DFT results

Crystal, Space group, System, Method, Remark, Result
AlBN2, "P-4m2, No. 115", +1% biaxial strain parallel to (001), DFT-r2SCAN, -, strain energy 2.392 meV per atom; average in-plane stress (tensile positive) 5.176 GPa
NiAs-type MgTe, P63/mmc, -1.5% biaxial strain in the (11-20) plane, DFT-r2SCAN, -, strain energy 3.606 meV per atom; average in-plane stress (tensile positive) -1.481 GPa
NaCl-type MgSe, -, "+4.5% (110) biaxial strain, out-of-plane dimension fixed", PET-OMAD-S+D3(BJ) (machine-learned potential), -, strain energy 37.07 meV per atom; average in-plane stress (tensile positive) 6.106 GPa
TaLi7O6, "R3, No. 146", +1.2% uniaxial strain parallel to [0001], DFT-PBEsol, -, strain energy 0.591 meV per atom; uniaxial stress σ (positive in tension) 1.723 GPa
Zn6Au2CuNb3, "Cmmm, No. 65", -2.4% uniaxial strain parallel to [010], HISS+SOC, doubtful, strain energy 2.738 meV per atom
fluorite-type CoSi2, -, +2% biaxial strain parallel to (110), CHGNet 0.3.0 (machine-learned potential), -, strain energy 4.388 meV per atom; average in-plane stress (tensile positive) 2.925 GPa
ZrTl2Cl4IBr, "Cm, No. 8", "+4.5% (001) biaxial strain, out-of-plane dimension fixed", PET-OMat-S (machine-learned potential), doubtful: it relaxed to a cell whose proportions differ from the given one's by over 8%, strain energy 7.095 meV per atom; average in-plane stress (tensile positive) 0.583 GPa
HfSrO3, "Cmcm, No. 63", "+3% (001) biaxial strain, out-of-plane dimension fixed", MACE-MPA-0+D3(BJ) (machine-learned potential), -, strain energy 23.01 meV per atom; average in-plane stress (tensile positive) 8.453 GPa
AuAgBr2Cl2, "P-1, No. 2", -4.5% biaxial strain parallel to (001), PET-MAD-S 1.6+D3(BJ) (machine-learned potential), -, strain energy 7.837 meV per atom; average in-plane stress (tensile positive) -1.147 GPa
In3Hg3As2PSe3, "Cm, No. 8", +3% biaxial strain parallel to (010), DFT-r2SCAN, -, strain energy 15.01 meV per atom; average in-plane stress (tensile positive) 2.814 GPa
tetragonal PbTiO3, P4mm, -0.75% uniaxial strain along [110], WC, doubtful: it relaxed to a cell whose proportions differ from the given one's by over 8%, strain energy 0.556 meV per atom; uniaxial stress σ (positive in tension) -1.914 GPa
GaSrB2O6, "R-3, No. 148", -0.5% biaxial strain parallel to (0001), PET-OMat-S (machine-learned potential), -, strain energy 0.399 meV per atom; average in-plane stress (tensile positive) -1.083 GPa